DFT results

crystal; symmetry; theory; electron MFP at 300 K [nm]
CNTi2; R-3m; phonons alone in PBEsol, at 300 K; 7.6
GeP3; R-3m; phonons alone in PBEsol, at 300 K; 10.3
KCa2Cu2; P-6m2; phonons alone in PBEsol, at 300 K; 26.2
Y2AlSi2; Immm; phonons alone in PBEsol, at 300 K; 7.5